First-principles data

Interstitial Na in α-quartz SiO2 (P3221) (charge 0, spin 1/2, about C1 symmetry, nucleus: O with 2 Si at 1.59 to 1.69 Å, 1.69 Å from the atom with the most spin) was studied in r2SCAN on HSE06 geometries (remark: this charge is never the stable one; in a test radical the isotropic part was over 25% off the all-electron value), where its Fermi contact hyperfine coupling a_iso of ¹⁷O equals -137 MHz and its uniaxial hyperfine constant b of the oxygen-17 nucleus (A∥ = a + 2b) equals -16.7 MHz.